DFT results

hexagonal GdCuGe [#194], Si replacing Ge, 1/8 substitution
functional: r²SCAN
remark: doubtful: it includes the strain energy of another functional's geometry
substitutional energy: 0.12 eV

monoclinic ordered Zr0.2Ti0.8 [#12], W replacing Ti, 1/24 substitution
functional: TM
remark: doubtful: it includes the strain energy of another functional's geometry
substitutional energy: 0.58 eV

hexagonal NbSe2 [#194], As replacing Nb (site 1 of 2), 1/12 substitution
functional: r²SCAN
remark: doubtful: it includes the strain energy of another functional's geometry
substitutional energy: 3.40 eV

D019 MoCo3, W replacing Co, 1/18 substitution
functional: BEEF-vdW
remark: doubtful: it includes the strain energy of another functional's geometry
substitutional energy: 1.08 eV

Ga2Al3N5 [Imm2], Sn substituting for Al (site 2 of 2), 1 in 15
functional: r²SCAN
substitutional energy: 5.74 eV

černýite (Cu2CdSnS4), Pd replacing Sn, 1/4 substitution
functional: r2SCAN+D3(BJ)
substitutional energy: 1.90 eV

tetragonal BaCrO4 [#88], W replacing Cr, 1/10 substitution
functional: N12
remark: doubtful: it includes the strain energy of another functional's geometry
substitutional energy: -1.73 eV

Re2S3Te [P-1], I substituting for S (site 2 of 3), 1 in 18
functional: rVV10
substitutional energy: 2.17 eV

orthorhombic YCuO3 [#62], Ca replacing Y, 1/8 substitution
functional: HSE
remark: doubtful: it includes the strain energy of another functional's geometry
substitutional energy: 7.69 eV

ScAlO3 perovskite [#62], Mo replacing Al, 1/8 substitution
functional: r2SCAN+rVV10
substitutional energy: 5.02 eV

monoclinic ZnInGeN3 [#4], Si replacing Ge, 1/6 substitution
functional: r²SCAN
substitutional energy: -2.38 eV

monoclinic In2GaPAs2 [#6], S replacing As (site 4 of 4), 1/8 substitution
functional: DFT-LDA
remark: doubtful: it includes the strain energy of another functional's geometry
substitutional energy: -0.41 eV

tetragonal Y2NiN2 [#139], Mn replacing Ni, 1/5 substitution
functional: SevenNet-0 (machine-learned potential)
substitutional energy: 0.44 eV

triclinic Ge5Si2C9 [#1], Sb replacing Ge (site 2 of 5), 1/15 substitution
functional: PET-OMAD-S (machine-learned potential)
substitutional energy: 1.57 eV

trigonal RbTlS [#156], I replacing S, 1/9 substitution
functional: PET-OMat-S (machine-learned potential)
substitutional energy: -0.35 eV

monoclinic LaPdAl11 [#12], Co replacing Pd, 1/4 substitution
functional: GGA-PBEsol
substitutional energy: 0.57 eV

rhombohedral InAlO3 [#146], Zn replacing Al (site 2 of 2), 1/8 substitution
functional: HSE
remark: doubtful: it includes the strain energy of another functional's geometry
substitutional energy: 6.57 eV

hexagonal Hf5Si3 [#193], Bi replacing Si, 1/12 substitution
functional: mBEEF
remark: doubtful: it includes the strain energy of another functional's geometry
substitutional energy: 1.89 eV

orthorhombic La2Rh4NiAs3 [#21], Ge replacing As (4-fold site), 1/9 substitution
functional: MACE-MPA-0 (machine-learned potential)
substitutional energy: 0.17 eV

orthorhombic ordered Sr0.75Ca0.25O [#65], P replacing O (next to 2 Ca and 4 Sr), 1/16 substitution
functional: MACE-MPA-0+D3(BJ) (machine-learned potential)
substitutional energy: 6.23 eV

rhombohedral Sr2CuGa [#160], Zr replacing Sr (site 1 of 2), 1/14 substitution
functional: GGA-PBEsol
substitutional energy: 1.15 eV

orthorhombic Ni5Al3 [#65], Fe replacing Al (next to 4 Al and 8 Ni), 1/12 substitution
functional: r²SCAN
substitutional energy: 1.41 eV

Ga8As5Sb3 [Pmm2], Te substituting for As (site 1 of 4), 1 in 10
functional: r2SCAN+SOC
remark: doubtful: it includes the strain energy of another functional's geometry
substitutional energy: 0.82 eV

chalcopyrite MgSiP2, Sr replacing Mg, 1/10 substitution
functional: HSE
remark: doubtful: it includes the strain energy of another functional's geometry
substitutional energy: 0.22 eV